| crystal | case | functional | remark | result |
|---|---|---|---|---|
| gas-phase dissociative ionization e⁻ + Mn(MeCp)(CO) → Mn(MeCp) + CO⁺ + 2 e⁻ | - | PBE0-D3(BJ)//ωB97X-D3(BJ) | not checked against measurements | reaction threshold energy from thermochemistry at 0 K 14.79 eV |
| gaseous MoH5 | name: molybdenum pentahydride | ωB97M-V//ωB97X-D3(BJ) | - | E(cation//rearranged cation) − E(cation//neutral) -1.68 eV; energy change of the anion on relaxation from the neutral geometry -0.52 eV |
| Mo–O bond cleavage in MoO2(OH)-OMoO2OH (MoO3 cluster model) by HF2⁻ and NH4⁺ in aqueous solution | 3 further explicit waters, etchant at 1 mol/L, its parts already together, a path on which the metal first binds the new group | LC-ωPBE-D3(BJ)/SMD//B3LYP-D4 | this method missed its lab check; includes the metal's uptake of water; the metal may hold too few waters; forms with a further bridge, which can be much lower, were left out | ΔG of the reactant complex vs. separated reactants (25 °C) -1.0 kJ/mol; Gibbs free energy of the first transition state (Mo-F bond formation and H transfer) relative to the separated reactants at 25 °C 16.3 kJ/mol; Gibbs energy with respect to the infinitely separated reactants of the intermediate with the bond intact and a new group other than water coordinated to the metal at 25 °C -4.5 kJ/mol; G_rel of the product complex (25 °C, reference: infinitely separated reactants) 8.2 kJ/mol |
| amorphous InGaZnO4 of low density (5.24 g/cm³) | Ga atom (bonded to 4 O; 3.50 Å from the defect) at an O vacancy holding two H (charge +2; as one H on metal and a hydroxyl; the missing O was bonded to 1 In, 1 Ga and 1 Zn; nearest metals Ga at 1.6 Å, Zn at 2.0 Å, Zn at 3.0 Å, In at 3.0 Å and In at 3.6 Å) | HSE06 on r2SCAN geometries | such values missed their lab check; a learned potential made the glass | ⁷¹Ga NMR quadrupolar coupling parameter C_Q 9.4 MHz |